Calculated properties

## LaNaC2O6 (space group Pmc21)
optB88-vdW results
calculated widest gap near the Fermi level: 4.880 eV
calculated gap between filled and empty levels: 4.880 eV

## SnZnPSb (space group Cc), selenium replacing phosphorus, 1-in-8 replacement
HSE06 hybrid DFT results
calculated widest gap near the Fermi level: 0.534 eV
calculated gap between filled and empty levels: 0.000 eV

## SbAsTe3 (space group Pnma), Pb substituting for As, 1 in 8
rVV10 results
calculated widest gap near the Fermi level: 0.247 eV
calculated gap between filled and empty levels: 0.000 eV

## TiAg2K2Se4 (space group C222), neutral vacancy on the titanium sublattice, 36-atom host supercell
DFT (PBEsol) results
remark: doubtful: the moment doesn't fit the electron count, so bands are partly filled on this k-mesh
calculated widest gap near the Fermi level: 1.155 eV
calculated gap between filled and empty levels: 0.000 eV

## ReSTe (space group I-4m2), ruthenium replacing rhenium, 1-in-8 replacement
r2SCAN0 results
calculated widest gap near the Fermi level: 0.996 eV
calculated gap between filled and empty levels: 0.996 eV
net spin moment of the cell: 1 μB
largest spin moment on one atom: 0.438 μB

## Zn7BeTe8 (space group Amm2), antimony replacing tellurium (site 3 of 4), 6.25% Sb substitution
HSE06 hybrid DFT results
calculated widest gap near the Fermi level: 1.968 eV
calculated gap between filled and empty levels: 0.000 eV

## CdK2O2 (space group Pbcn), calcium replacing potassium, 1-in-16 replacement
DFT (PBEsol) results
calculated widest gap near the Fermi level: 1.281 eV
calculated gap between filled and empty levels: 0.000 eV

## Zn4STe3 (space group I-42m), chlorine replacing sulfur, 1-in-4 replacement
DFT-LDA results
calculated widest gap near the Fermi level: 0.977 eV
calculated gap between filled and empty levels: 0.000 eV